crystal & space group & system & functional & remark & result \\
\hline
regular Si-Si bond with added H and OH near the interface of SiO2 on Si0.5Ge0.5(001) strained to Si & - & distance from interface 1 into the Si$_{0.5}$Ge$_{0.5}$: 1.6 Å & HSE06 & one site in one model; its rebonding leaves an atom further out short of a bond; its depth differs with its charge; this method missed its lab check & Fermi contact coupling of 73Ge at the atom carrying the most spin, charge state +1 -98.5 MHz \\
fluorinated monoclinic HfO2(001), with 7.6 bridging F per nm² & - & F atom (in C5HF6O2; bonded to C; F-C 1.32 Å; one of 2 alike) of reacted hexafluoroacetylacetone (enol) (split into C5HF6O2 (on Hf) and H (on O)), coverage 0.95 per nm² & r2SCAN ΔSCF on r2SCAN+rVV10 geometries & its lab check passed, but had no case like this; one of several forms of this termination; the surface is metastable, as it has a lower form; other products may be lower & F 1s core-level binding energy (CLBE, from the surface's pre-adsorption vacuum level, aligned to one measured peak) 694.18 eV \\
amorphous In-Ga oxide (In:Ga = 2:1) & - & O atom (bonded to 3 In and 1 Ga; 3.51 Å from the defect) at an O vacancy with one H 4.4 Å away (charge +1; as H on metal; the missing O was bonded to 1 In and 2 Ga; the metals nearest to the vacant site are Ga at 2.1 Å, Ga at 2.5 Å, In at 2.7 Å, In at 3.1 Å and Ga at 3.2 Å) & HSE06 on r2SCAN geometries & such values missed their lab check; a learned potential made the glass & ¹⁷O NMR quadrupolar coupling parameter C_Q 3.40 MHz \\
4H-SiC & - & vacancy–scandium defect pair (Vac$_\text{C}$–Sc$_\text{Si}$), at the h site of C and the k site of Si, spin moment 0 μB in charge state +1 and 1 μB in charge state 0 & r²SCAN & such values missed their lab check & PL band width W(0 K) for electron capture by the +1 state 0.36 eV; photoluminescence linewidth at 0 K for recombination of a valence-band hole with the defect in charge state 0 0.38 eV \\
Σ3 (111)[1$\bar{1}$0] symmetric tilt CSL boundary in CsCl-type NiAl with Al substituted by Ag & - & Al substitutional site, 1.8 Å off the boundary plane, 1 solute/0.57 nm² & r²SCAN & not checked against measurements & energy of the segregated solute minus that of the solute on a substitutional site in bulk NiAl -0.03 eV \\
[Y(C$_2$H$_3$O$_2$)(OH)(H$_2$O)$_5$]⁺ dissolved in water & - & distorted dodecahedral, singlet, ligand bound by 2 carboxyl O; ligand, in any protonation state: acetate & B3LYP-D4/C-PCM with no outer waters & - & shortest Y–ligand bond distance among the carboxyl O donors 2.443 Å; maximum Y–O(carboxyl) bond distance 2.451 Å; Y–OH bond length 2.167 Å; distance from Y to the nearest coordinated water oxygen 2.425 Å; length of the longest yttrium–water bond 2.453 Å \\
CaMgSi$_2$O$_6$ in non-crystalline form & - & one N2 molecule, min.-energy site, 1 cell, d(center–nearest atom) = 2.26 Å in pristine glass, min. contact d(N···O) = 2.43 Å & PBE0-D3(BJ) on r2SCAN+rVV10 geometries & not checked against measurements; a learned potential made the glass & E$_{sol}$ (vs. free gas, < 0 if bound) 0.60 eV \\
interstitial H in amorphous In2O3 (in cells of 150 atoms) & - & - & HSE06 (relaxed in HSE06) & a learned potential made the glass; the activation energy is too high, to judge by measurements on In-Ga-Zn oxides & σ$_{Em}$,LR over samples, from the deepest site, q = +1 0.09 eV \\
amorphous Ga-Zn oxide (Ga:Zn = 5:1) & - & O atom (neighbours Ga at 1.80 Å (which has 4 O), Ga at 1.82 Å (5 O), Zn at 2.09 Å (5 O); 3.04 Å from the defect) at an O vacancy (charge +2; the missing O was bonded to 3 Ga; nearest metals Ga at 2.6 Å, Ga at 2.7 Å, Ga at 2.8 Å, Ga at 3.0 Å and Ga at 3.4 Å) & LAK on r2SCAN geometries & such values missed their lab check; a learned potential made the glass & ¹⁷O NMR quadrupolar coupling parameter C_Q 4.67 MHz; asymmetry η$_Q$ of the quadrupole coupling tensor 0.85 \\
tetragonal SrTiO3 & I4/mcm & Mn on Ti's site, charge -1, spin 2, about C1 symmetry, nucleus: Ti with 6 O at 1.80 to 2.05 Å, 3.89 Å from the atom with the most spin & DD-PBE0 on HSE06 geometries & some of the distortion may be the host's own & spin-up minus spin-down electron count in the atom's Voronoi cell 0.027 electrons \\
[Au(C$_2$H$_7$NO)(H$_2$O)$_3$]3+ + C$_2$H$_7$NO = [Au(C$_2$H$_7$NO)$_2$(H$_2$O)]3+ + 2 H$_2$O (aqueous) & - & ligand, in any protonation state: ethanolamine & r2SCAN-D4/SMD//B3LYP-D4 with 12 explicit outer waters & the same calculation in ωB97M-V/SMD missed its lab check; the method's mean absolute error on like measurements is 2.9 log units & log K for binding at 25 °C 9.9 \\
reaction Si$_3$H$_8$* → SiH$_3$SiH$_2$SiH$_2$* + H* on Co/Si-terminated CoSi(100) precovered with 1.9 (Cp) per nm² & - & in-plane cell area 1.56 nm² & rev-vdW-DF2 & this method missed its lab check on clean surfaces' barriers; the clean surface's cell may differ in width; the clean surface's value is doubtful & change in transition-state energy from the clean surface, with both energies relative to the gas 0.40 eV \\
adsorbate-free InN(10$\bar{1}$0) & - & neutral Sc atom on In's site, A = 1.61 nm² per surface cell & r2SCAN+rVV10 & this method missed its lab check & segregation energy from the sixth atomic layer to the top atomic layer, negative if favourable 0.01 eV; segregation energy, 6th atomic layer → 2nd atomic layer (negative = favourable) -0.16 eV; E(layer 3) − E(layer 6) 0.05 eV; segregation energy from the sixth to the fourth atomic layer, negative if favourable 0.02 eV \\
zircon-type HfSiO$_4$ & - & silicon–fluorine defect pair (Si$_\text{Hf}$–F$_\text{O}$), charge +1, atom: O with 2 Si at 1.67 to 1.70 Å and 1 Hf at 2.20 Å, 1.7 Å from the defect & HSE06 ΔSCF on r2SCAN geometries & such values missed their lab check & O 1s XPS chemical shift relative to the defect-free host 1.79 eV \\
Rh(acac)3 on the Al-covered Rh(111) surface (Al coverage 11.4 nm⁻²) & - & 1.57 nm² cell, acac: acetylacetonate & r2SCAN+rVV10//rev-vdW-DF2 & the same calculation in rev-vdW-DF2 missed its lab check on clean surfaces; the surface itself rearranges; the layer has a lower arrangement that the search missed; the search may have missed a lower arrangement of the layer; the slab's lower magnetic state isn't used & adsorption energy ΔE$_{ads}$ (exothermic negative) -4.16 eV; coverage-induced change in adsorption energy from the clean surface (positive if weaker) -0.89 eV \\
monoclinic P21/c Hf$_{0.5}$Zr$_{0.5}$O$_2$ with 3.12% anion-site N doping and 1.56% of O sites vacant for charge compensation & - & Hf$_{16}$Zr$_{16}$O$_{61}$N$_2$ SQS supercell, one configuration, matched to the polar phase's (001) plane at -2% biaxial strain, own lowest-energy orientation & HSE06 on r2SCAN+rVV10 geometries & not checked against measurements & calculated bandgap energy (counting any defect levels) 4.90 eV \\
wurtzite Al$_{0.67}$Sc$_{0.33}$N co-doped with Zn (2.08% of cation sites) and Si (2.08% of cation sites) & - & cell relaxed to zero stress, single Al$_{30}$Sc$_{16}$SiZnN$_{48}$ SQS, lowest-energy polarization inversion path found with no imposed uniformity, 48 f.u. & HSE06 on r2SCAN+rVV10 geometries & - & calculated bandgap energy (at the transition state) 4.01 eV \\
Al$_3$Sc & Pm$\bar{3}$m, cubic & L1₂ structure, superimposed hydrostatic tension of 2 GPa, (111)[11$\bar{2}$] shear, other stresses relaxed, stress and strain relative to the dilated cell & r²SCAN & - & lowest vibrational frequency of a small supercell strained 17.5% in shear (rigid translations removed, imaginary shown as negative) 1.34 THz \\
ScF$_3$ (100) facet at its site of sixfold coordination & - & reaction Sc(NMe2)* + F* + Ga(NMe2)3(g) → Sc(NMe2)2* + GaF(NMe2)2(g) at a top Sc atom (originally bonded to 6 F), surface area of 1.62 nm² per cell & ωB97M-V//r2SCAN+rVV10 & not checked against measurements; a state may be metastable & ligand-uptake reaction energy 0.65 eV \\
Si(111)(2×2) + 11.7 Cl/nm², adsorbed on the bare adatom–rest-atom surface & - & surface area of 1.53 nm² per cell & r2SCAN+rVV10 & a rebuilt layer, which a real surface needn't reach & mean atoms-in-molecules (AIM) charge by Bader partitioning for added Cl with Si coordination number 1 -0.75 e; average Cl–Si distance for added Cl with 1 bonded Si neighbours 2.051 Å \\
MgO & Fm-3m & F on O's site next to Na on Mg's site, charge 0, atom: O with 5 Mg at 2.00 to 2.09 Å and 1 Na at 2.19 Å, 2.2 Å from the defect & r²SCAN & - & ground-state Bader charge of O -1.65 e; change in O Bader charge relative to the perfect crystal 0.02 e \\
bond-breaking step N$_2$O* → NO* + N* on oxygen-precovered molybdenum (110), 10.7 O nm⁻² & - & in-plane cell area 1.12 nm² & r2SCAN+rVV10//rev-vdW-DF2 & not checked against measurements; the layer rearranges into a higher form than its reference, and a lower one may exist; an adsorbed state may be short-lived; it may split as it lands; the layer has a lower arrangement that the search missed & ΔE of reaction with adsorbates at infinite separation -2.48 eV \\
oxidation of SiF$_3$-H at the Si-H bond by aqueous H$_2$O$_2$ in the presence of HCl & - & microsolvated by 3 additional waters, 1 M etchant with its components preassociated, oxidation via a stepwise route & LC-ωPBE-D3(BJ)/SMD//B3LYP-D4 & this method missed its lab check; in ωB97M-V/SMD it lies below a neighboring minimum, so is no barrier from that side & free energy of TS1 (Si–O formation with H transfer) relative to the isolated reactants at 25 °C 37.3 kJ mol⁻¹ \\
H-covered AlN(000-1) & - & neutral Sb atom on N's site, H on three top atoms in four, 1.00 nm² cell & r2SCAN+rVV10 & includes a rearrangement of the surface & change in the cell's outward dipole (with Sb in the top atomic layer (a covered site), from the slab with Sb in the fifth atomic layer) -0.44 e Å; change in the cell's outward dipole (with Sb in the top atomic layer (a threefold site), from the slab with Sb in the fifth atomic layer) -0.59 e Å; change in the cell's outward dipole (with Sb in the third atomic layer, from the slab with Sb in the fifth atomic layer) -0.26 e Å \\